Calculated properties

| crystal | space group | case | theory | remark | result |
|---|---|---|---|---|---|
| Ge4Ir | P3121 | substitutional Au impurity at the Ge site (site 1 of 3), substitution level 1/24 | DFT (LDA) | - | density of states within about 0.4 eV of the Fermi energy 0.282 states/eV per atom |
| CoPtSe4 | P2/m | - | DFT-HSE06 | doubtful: it includes the strain energy of another functional's geometry | E_f -0.38 eV/atom |
| CuGa3Gd | I4mm | - | DFT-r2SCAN | - | calculated Eg 0.00 eV |
| CrB-type BMn | - | (001) facet, 17.6 Å slab | HSEsol | - | density of states within about 0.2 eV of the Fermi energy 0.237 states/eV per atom; DOS spin polarization near EF -6.32 %; maximum local spin moment 3.466 μB |
| AgAl2CuTe4 | I-42m | (100) facet, 15.2 Å slab | DFT-HSE06 | - | ionisation energy 5.62 eV |
| Sb8Te3 | C2/m | neutral Sb self-interstitial, 33-atom supercell, Sb-rich conditions | HSE06+D3(BJ) | doubtful: it includes the strain energy of another functional's geometry | formation energy E_f 1.64 eV |
| CoP2SrV | I-4m2 | (100) facet, 5.7 Å slab | DFT-PBEsol | - | density of states within about 0.2 eV of the Fermi energy 0.640 states/eV per atom; DOS spin polarization near EF 33.57 %; maximum local spin moment 1.494 μB |
| BaSrRhH5 | Imm2 | - | r2SCANh | doubtful: it includes the strain energy of another functional's geometry | mixing enthalpy with respect to I4mm Sr2RhH5 and I4mm Ba2RhH5 12.57 meV per atom |